Mg2Al2S5 (space group #164)
functional: HSE06
mean atomic volume: 21 Å³ per atom

Ge3Se5 (space group #164), (11-22) face
functional: PBEsol
E_surf: 0.3 J/m2